Computed values

ordered Mo0.25W0.75O3 in Pm, no. 6
functional: hybrid DFT (HSE06)
average distance between W and its 6 nearest neighbours: 1.929 Å
average distance between Mo and its 6 nearest neighbours: 1.927 Å